Simulation summary

Task: estimate the a mean-field microkinetic model on RPBE//rev-vdW-DF2 (worse than guessing on published processes) result for AB-type thermal ALD of Ir on Ir(111) (A = Ir(EtCp)(CO)2, B = CH3CH2OH) (doses: 10 Pa for 2 s then 100 Pa for 10 s, with 5 s purges) (remark: this model missed its lab check; the precursor already loosens a ligand as it lands; the model has no sink for the precursor's carbon, so any that stays limits growth; unlimited, CVD-like growth from an endless supply of gas, with solid C favoured).
Answer: net Ir growth per cycle (300 °C) 0.24 atoms/nm² and net Ir growth per cycle (400 °C) 4.7 atoms/nm²

Q: What does a mean-field microkinetic model on r2SCAN+rVV10//rev-vdW-DF2 (worse than guessing on published processes) give for thermal IrSi ALD on IrSi(011) (Si termination, b < a < c) with IrCl3 precursor followed by Si2H6 co-reactant (doses: 10 Pa for 2 s then 100 Pa for 10 s, with 5 s purges) (remark: this model missed its lab check; growth from the precursor alone may be false; some by-products' volatility is assumed; saturation is unsure, as dense layers rebuild the surface; self-limited growth, off the film's composition; the amount may depend on the film's assumed reach)?
A: The net Ir growth per cycle (200 °C) is 7.6 atoms/nm² and the net Si growth per cycle (200 °C) is 13 atoms/nm².